At the transition-state theory with Eckart tunneling on ωB97M-V//ωB97X-D3(BJ) level, the gas-phase abstraction WF6 + SiCl3 → WF5 + SiCl3F (remark: not checked against measurements; strong spin-orbit coupling is left out) shows a log₁₀ reaction probability per collision (100 °C, high-pressure limit) of -6.2, a log₁₀ reaction probability per collision (200 °C, high-pressure limit) of -5.9, a log₁₀ reaction probability per collision (300 °C, high-pressure limit) of -5.7 and a log₁₀ reaction probability per collision (400 °C, high-pressure limit) of -5.5.

At the transition-state theory with Eckart tunneling on ωB97M-V//ωB97X-D3(BJ) level, the vapor-phase conversion of MoCl₄ and SiH(CH₃)₃ into MoHCl₃ and SiCl(CH₃)₃ by exchange of ligands (remark: not checked against measurements) shows a log₁₀ reaction probability per collision (100 °C, high-pressure limit) of -14.6, a log₁₀ reaction probability per collision (200 °C, high-pressure limit) of -12.7, a log₁₀ reaction probability per collision (300 °C, high-pressure limit) of -11.5 and a log₁₀ reaction probability per collision (400 °C, high-pressure limit) of -10.6.

At the transition-state theory on r²SCAN+rVV10 level, the reaction HfCl4 → HfCl3* + Cl* on Mo(110), with half a layer of O in threefold hollows (2×1) (1.12 nm² cell, gas at 10 Pa) (remark: this method missed its lab check on sticking probabilities; an upper limit; no saddle was found) shows a log10 γ (γ = reaction probability per collision) at 250 °C of 0.0.

According to transition-state theory with Eckart tunneling on ωB97M-V//ωB97X-D3(BJ), the gas-phase reaction HN(CH3)2 + Si(CH3)(OSiH3)3 → CH4 + Si(OSiH3)3(N(CH3)2) (second reactant: a molecular model of a methyl; surface modeled: a low-k organosilicate) (remark: not checked against measurements) has a log₁₀ reaction probability per collision (100 °C, high-pressure limit) of -29.4, a log₁₀ reaction probability per collision (200 °C, high-pressure limit) of -24.4, a log₁₀ reaction probability per collision (300 °C, high-pressure limit) of -21.0 and a log₁₀ reaction probability per collision (400 °C, high-pressure limit) of -18.6.

At the transition-state theory on r²SCAN+rVV10 level, the reaction N-H* + BCl3 → N-BCl2* + HCl on amorphous Si3N4 with 4.3 NH2 and 4.3 NH per nm² (1.16 nm² cell, gas at 10 Pa) (remark: this method missed its lab check on sticking probabilities; its edge-sharing tetrahedra may be unusually reactive; one patch of a glass that a learned potential made; the slab has a lower form) shows a log10 γ (γ = reaction probability per collision) at 250 °C of 0.0.

At the transition-state theory with Eckart tunneling on ωB97M-V//ωB97X-D3(BJ) level, the gas-phase oxidative addition of CH₄ to W(CO)₅ to form WH(CH₃)(CO)₅ (remark: this method missed its lab check on rates; may be far slower at low pressure) shows a log₁₀ reaction probability per collision (100 °C, high-pressure limit) of -12.4, a log₁₀ reaction probability per collision (200 °C, high-pressure limit) of -10.4, a log₁₀ reaction probability per collision (300 °C, high-pressure limit) of -9.1 and a log₁₀ reaction probability per collision (400 °C, high-pressure limit) of -8.2.

According to transition-state theory on r²SCAN+rVV10, the reaction MoO2Cl2 → MoO2Cl* + Cl* at a full inhibitor layer of (dimethylamino)trimethylsilane (bound by SiMe3(NMe2) → SiC5H14N* + ½ H2; 2.0 per nm²), less one molecule per cell, on clean (0001) surface of cobalt (cell footprint 1.47 nm², gas pressure set to 10 Pa) (remark: not checked against measurements; an upper limit; with estimated vibrations) has a log10 γ (γ = reaction probability per collision) at 400 °C of 0.0.

At the transition-state theory on optB88-vdW//r²SCAN+rVV10 level, the reaction O-H* + MoO2Cl2 → O-MoO2Cl* + HCl at a full inhibitor layer of pyrrole (bound by pyrrole + OH* → C4H4N* + H2O; 2.7 per nm²), less one molecule per cell, on amorphous Al2O3 with 7.2 OH per nm² (1.11 nm² cell, gas at 10 Pa) (remark: not checked against measurements; no saddle was found; one patch of a glass that a learned potential made; the products lie above the transition state; the slab has a lower form; with estimated vibrations) shows a log10 γ (γ = reaction probability per collision) at 400 °C of -0.6.